Simulation summary

crystal & symmetry & case & method & result \\
\hline
ordered CaSrSi₀.₅Ge₀.₅ & No. 115 & - & r²SCAN & G_Hill 21.56 GPa; Young's modulus E in the Hill approximation 53.46 GPa; C11 61.54 GPa; C12 29.07 GPa; C13 12.30 GPa \\
BiInS3 & R3m & - & PET-OMat-S+D3(BJ) (machine-learned potential) & G_Hill 16.48 GPa; Young's modulus E in the Hill approximation 43.48 GPa; C11 85.43 GPa; C12 48.10 GPa; C13 21.44 GPa; C33 43.12 GPa \\
Fe5PtPd3Ni & P4mm & - & SevenNet-l3i5 (machine-learned potential) & G_Hill 48.86 GPa; Young's modulus E in the Hill approximation 130.4 GPa; C11 184.4 GPa; C12 62.27 GPa; C13 129.4 GPa; C33 251.0 GPa \\
ordered Cs₀.₅Rb₁.₅PbSn & No. 6 & - & PET-OMAD-S (machine-learned potential) & G_Hill 8.37 GPa; Young's modulus E in the Hill approximation 20.71 GPa; νH 0.238; polycrystalline longitudinal elastic wave velocity vl 2.184 km/s; aggregate shear-wave velocity VS 1.281 km/s; ΘD (elastic) 121.2 K \\
YAsO₄ & No. 14 & - & SevenNet-l3i5 (machine-learned potential) & G_Hill 85.94 GPa; Young's modulus E in the Hill approximation 218.6 GPa; νH 0.272; polycrystalline longitudinal elastic wave velocity vl 7.033 km/s; aggregate shear-wave velocity VS 3.937 km/s; ΘD (elastic) 580.2 K \\
VNbLu₂O₈ & No. 119 & - & MACE-MPA-0 (machine-learned potential) & G_Hill 39.74 GPa; Young's modulus E in the Hill approximation 109.2 GPa; C11 247.7 GPa; C12 84.64 GPa; C13 92.13 GPa; C33 274.6 GPa \\
Zn₆NbZr & No. 65 & Cmmm configuration & MACE-MPA-0 (machine-learned potential) & G_Hill 76.19 GPa; Young's modulus E in the Hill approximation 194.0 GPa; maximum zone-centre phonon frequency ω_max of the modelled cell 217.4 cm⁻¹; relative energy E_rel (reference: P4/mmm ordering) 0.421 meV atom⁻¹; νH 0.273; polycrystalline longitudinal elastic wave velocity vl 5.722 km/s \\
SnS₂ & No. 227 & - & SevenNet-l3i5 (machine-learned potential) & G_Hill 20.19 GPa; Young's modulus E in the Hill approximation 51.04 GPa; C11 53.17 GPa; C12 27.51 GPa; C44 27.36 GPa; νH 0.264 \\